DFT results

optB88-vdW run on K3 Lu3 S4 Se2 (space group C2/m) (remark: doubtful: it includes the strain energy of another functional's geometry) finished: energy of mixing from KLuSe2 and KLuS2 in the P-3m1 structure = 6.296 meV/atom
r²SCAN+D3(BJ)-ATM+SOC run on In1 Pt2 Sc1 (space group I-4m2) finished: volume = 17 Å³ per atom